With GFN1-xTB (tight binding), we obtain for ordered Sn₀.₂₅Si₀.₇₅ (Cm) ((001) in-plane biaxial strain of -1.5%) a mean atomic volume of 24 Å³ per atom.
With DFT (r2SCAN), we obtain for In₂Al₂N₃Sb (C2) a formation energy of -0.4 eV atom⁻¹.